Computed values

[PBEsol] FeNiMn12Pd2 (Amm2, No. 38) (remark: doubtful): enthalpy of formation = 0.04 eV/atom
[PET-MAD-S 1.6 (machine-learned potential)] Zr2AuAg (I4/mmm, No. 139): enthalpy of formation = -0.27 eV/atom
[PET-OMat-S (machine-learned potential)] L12 titanium trialuminide: enthalpy of formation = -0.38 eV/atom; vs experiment: TiAl3 (DO22, I4/mmm): formation enthalpy = -146.4 kJ/mol, or -0.3793 eV/atom (298 K)
[PET-MAD-S 1.6 (machine-learned potential)] Na5AuBr4 (C2/m, No. 12): enthalpy of formation = -1.53 eV/atom